Crystal & System & Theory & Remark & ¹⁷O quadrupole coupling constant (C_Q) [MHz] \\
\hline
a-InGaZnO$_4$ cooled at a rate of 3 × 10¹² K/s & O atom (bonded to 1 In, 2 Ga and 1 Zn; 3.82 Å from the defect) at interstitial H (charge +1; as a hydroxyl; nearest metals Zn at 2.4 Å, Zn at 2.5 Å, In at 2.6 Å, In at 2.8 Å and Ga at 3.3 Å) & HSE06 on r²SCAN geometries & such values missed their lab check; a learned potential made the glass & -2.96 \\